compound  system  theory  remark  common logarithm of the desorption rate coefficient k_des in s⁻¹ at 200 °C  common logarithm of the desorption rate coefficient k_des in s⁻¹ at 300 °C  common logarithm of the desorption rate coefficient k_des in s⁻¹ at 400 °C
iPr-dad adsorbed on Al/Co-terminated CoAl(110)  iPr-dad: 1,4-diisopropyl-1,4-diazabutadiene  detailed balance with unit sticking on rev-vdW-DF2  this method missed its lab check on binding energies  -14.0  -8.1  -4.0